Simulation summary

| Formula | Space group | Functional | Longitudinal speed of sound in a polycrystal [km/s] | Transverse speed of sound in a polycrystal [km/s] | Elastic Debye temperature [K] |
|---|---|---|---|---|---|
| NbV4Ni | F-43m | PET-OMat-S (machine-learned potential) | 5.533 | 2.313 | 321.7 |